Computed values

With r2SCAN+rVV10, we obtain for monoclinic FeBiSbF8 (Cm) a total magnetic moment per atom of 0.36 Bohr magnetons per atom.
Calculations on a (10-10) film of Be3N2 (about 7 Å thick, with Mn for the outermost Be) with HISS yield a total magnetic moment per atom of 0.67 Bohr magnetons per atom.
Calculations on the tetragonal Na2Fe2OSe2(100) surface (I4/mmm) (10.0 Å thick film) with DFT (PBEsol) yield a total magnetic moment per atom of 1.12 Bohr magnetons per atom.
With DFT (PBEsol), we obtain for the cubic CrAsTe(001) surface (P213) (6.3 Å thick film) a total magnetic moment per atom of 0.98 Bohr magnetons per atom.
With r2SCAN meta-GGA, we obtain for the cubic TiIrCoSi(110) surface (F-43m) (6.3 Å thick film) (remark: not the ground state) a total magnetic moment per atom of 0.21 Bohr magnetons per atom.
Calculations on Pd4NiPt (P1) with r2SCAN meta-GGA yield a total magnetic moment per atom of 0.45 Bohr magnetons per atom.
Calculations on orthorhombic LaCrCl3F3 (Fmm2) with optB86b-vdW+U+SOC yield a total magnetic moment per atom of 0.38 Bohr magnetons per atom.
With r2SCAN meta-GGA, we obtain for the rhombohedral TaNb6Co6(10-11) surface (R-3m) (4.2 Å thick film) a total magnetic moment per atom of 0.61 Bohr magnetons per atom.
Calculations on tetragonal GdYNb2O8 (I-4m2) with N12-SX yield a total magnetic moment per atom of 0.58 Bohr magnetons per atom.
Calculations on the (001) surface of CrRu2 (C2/m) (12.0 Å film) with DFT-LDA yield a total magnetic moment per atom of 0.20 Bohr magnetons per atom.
With DFT-LDA, we obtain for tetragonal CrCoPt2 (P4/mmm) (remark: doubtful) a total magnetic moment per atom of 0.28 Bohr magnetons per atom.
With HSEsol, we obtain for the tetragonal FeRhCu2(100) surface (I-4m2) (7.3 Å thick film) a total magnetic moment per atom of 1.06 Bohr magnetons per atom.
Calculations on rhombohedral RhCoPt2 (R-3m) with r2SCAN meta-GGA yield a total magnetic moment per atom of 0.91 Bohr magnetons per atom.
With r2SCAN meta-GGA, we obtain for the orthorhombic UFe2CSi(100) surface (Cmcm) (7.3 Å thick film) (remark: doubtful: the cells may be in different spin or electronic states, so their differences needn't come from the stated change) a total magnetic moment per atom of 0.38 Bohr magnetons per atom.
Calculations on the inverse Heusler Mn2CoSb(110) surface (6.3 Å thick film) with r2SCAN meta-GGA yield a total magnetic moment per atom of 2.20 Bohr magnetons per atom.
With r2SCAN meta-GGA, we obtain for RuCo2Ni2 (C2/m) a total magnetic moment per atom of 1.15 Bohr magnetons per atom.